Simulation summary

formula; case; method; remark; result
adsorbate-free Si(001)-(2x1); band of the Si-H stretch of SiH bonded to three Si (one mode per cell) at the reacting site after the step BH3(g) → BH2* + H* (at the two atoms of one dimer (bare Si and bare Si)), 2.4 nm² cell; r²SCAN+rVV10; the product may have lower forms; "mean bond distance of the stretching bonds 1.498 Å; Cartesian IFC between the bonded atoms in the bond direction 15.5 eV/Å²"
α-cristobalite SiO2(101) with 4.9 single silanols per nm²; "band of the Si-O stretch of O bonded to Hf and Si (mixed with the symmetric Hf-O stretch of O bonded to Hf and Si; the higher in wavenumber of 2 such; one mode per cell) at the reacting site after the step Hf-O-H* + SiCl4 → Hf-O-SiCl3* + HCl (earlier: HfCl4 binds at O-H and loses Cl as HCl, then H2O replaces the grafted group's Cl with OH, releasing HCl (three times)), 1.6 nm² cell"; DFT (PBEsol); the product may have lower forms; mean bond distance of the stretching bonds 1.618 Å